Rb2CuFeO4 (I-4) | PBE | largest atomic moment: 2.35 μB | magnetisation: 0.26 T | size of the spin polarisation at Fermi level: 100 % | lead of parallel spins over the best other order: 67 meV per magnetic atom